DFT results

Crystal; Space group; Theory; Result
Zr4InGa; C2/m; PET-OMat-S (machine-learned potential); "modulus of rigidity (Hill average) 41.77 GPa; E_Hill 108.8 GPa; Poisson's ratio (Hill) 0.302; longitudinal wave velocity of the polycrystalline aggregate 4.570 km/s; polycrystalline shear wave velocity 2.435 km/s; θ_D^el 290.9 K"
Sr3In; P4/mmm, No. 123; PET-OMAD-S (machine-learned potential); "modulus of rigidity (Hill average) 9.76 GPa; E_Hill 24.34 GPa; C11 28.08 GPa; C12 9.71 GPa; C13 12.61 GPa; C33 19.46 GPa"
In3Ga2AsBi4; R3m, No. 160; PET-MAD-S 1.6 (machine-learned potential); "modulus of rigidity (Hill average) 20.85 GPa; E_Hill 53.32 GPa; C11 71.82 GPa; C12 25.48 GPa; C13 22.32 GPa; C33 77.73 GPa"
Y2InP; R-3m, No. 166; SevenNet-l3i5 (machine-learned potential); "modulus of rigidity (Hill average) 32.12 GPa; E_Hill 82.98 GPa; C11 94.73 GPa; C12 37.29 GPa; C13 57.50 GPa; C33 115.6 GPa"
In5Sn; C2/m; SevenNet-l3i5 (machine-learned potential); "modulus of rigidity (Hill average) 1.92 GPa; E_Hill 5.65 GPa; Poisson's ratio (Hill) 0.474; longitudinal wave velocity of the polycrystalline aggregate 2.377 km/s; polycrystalline shear wave velocity 0.526 km/s; θ_D^el 59.15 K"
Sc2InSb; R-3m, No. 166; MACE-MPA-0 (machine-learned potential); "modulus of rigidity (Hill average) 21.75 GPa; E_Hill 56.87 GPa; C11 74.82 GPa; C12 29.27 GPa; C13 40.11 GPa; C33 76.03 GPa"
ordered Hf0.25Ti0.75S2; R-3m, No. 166; DFT (PBEsol); "modulus of rigidity (Hill average) 32.20 GPa; E_Hill 79.87 GPa; highest zone-center phonon frequency of the computed cell 371.5 1/cm; Poisson's ratio (Hill) 0.240; longitudinal wave velocity of the polycrystalline aggregate 4.778 km/s; polycrystalline shear wave velocity 2.794 km/s"
Ag2Al2SeS3; C2, No. 5; PET-OMAD-S (machine-learned potential); "modulus of rigidity (Hill average) 18.17 GPa; E_Hill 50.01 GPa; highest zone-center phonon frequency of the computed cell 427.9 1/cm; mixing energy relative to AgAlSe2 and AgAlS2 in the I-42d structure 2.545 meV per atom; Poisson's ratio (Hill) 0.376; longitudinal wave velocity of the polycrystalline aggregate 4.612 km/s"
Ag3InGa2O6; C2/m, No. 12; r2SCAN meta-GGA; "modulus of rigidity (Hill average) 43.19 GPa; E_Hill 118.0 GPa; highest zone-center phonon frequency of the computed cell 651.9 1/cm; mixing energy relative to AgInO2 and AgGaO2 in the R-3m structure 14.55 meV per atom; Poisson's ratio (Hill) 0.366; longitudinal wave velocity of the polycrystalline aggregate 5.316 km/s"
SrLaPt2Sb2; P-3m1, No. 164; SevenNet-l3i5 (machine-learned potential); "modulus of rigidity (Hill average) 20.33 GPa; E_Hill 55.77 GPa; C11 137.3 GPa; C12 101.0 GPa; C13 47.19 GPa; C33 68.63 GPa"
MgCdZn3O5; R3m; PET-OMat-S+D3(BJ) (machine-learned potential); "modulus of rigidity (Hill average) 35.98 GPa; E_Hill 98.23 GPa; C11 177.6 GPa; C12 91.76 GPa; C13 84.56 GPa; C33 218.7 GPa"
V3Mo3Ni2; R32, No. 155; PET-OMat-S (machine-learned potential); "modulus of rigidity (Hill average) 86.68 GPa; E_Hill 229.4 GPa; highest zone-center phonon frequency of the computed cell 303.7 1/cm; mixing energy relative to V3Ni and Mo3Ni in the Pm-3n structure -21.78 meV per atom; Poisson's ratio (Hill) 0.324; longitudinal wave velocity of the polycrystalline aggregate 6.252 km/s"